Calculated properties

At the r2SCAN+rVV10 level, a surface F atom (bonded to Hf, and to Al of the adsorbate; 0.5 Å below the adsorbate-free surface's top heavy atom) beside intact adsorbed AlMe2(OiPr) on fluorinated monoclinic HfO2(-111), with 18.3 F per nm² (coverage 0.76 per nm²) (remark: the surface is metastable, as it has a lower form; a bond of the surface opens) shows a d_F-Hf of 2.16 angstrom and a substrate–adsorbate bond distance d(F–Al) of 1.83 angstrom.